Calculated properties

r2SCAN meta-GGA gives FeCo$_4$Ni$_8$ [C2/m, monoclinic] (remark: metallic, and in good metals electrons carry most of the heat) a K/μ of 2.34, a longitudinal sound velocity of 6.08 km/s, a v$_t$ of 3.17 km/s, a mean sound speed of 3.55 km/s, a Debye temperature θ$_D$ of 480 K and an amorphous limit of the lattice thermal conductivity of 1.4 W/m-K.